Ga3Ru2 (space group I4/mmm), cell parameters taken from Ru2Al3; GGA-PBEsol; intrinsic resistivity at 300 K 21.5 μΩ-cm
V2HfB6 (space group P6/mmm); r2SCAN meta-GGA; intrinsic resistivity at 300 K 11.3 μΩ-cm
pyrite-type ruthenium oxide; r2SCAN meta-GGA; intrinsic resistivity at 300 K 20.5 μΩ-cm [expt.: RuO2 (P42/mnm): resistivity = 50 μΩ cm (approximate value)]
AlCu4Ti (space group F-43m); r2SCAN meta-GGA; intrinsic resistivity at 300 K 47.2 μΩ-cm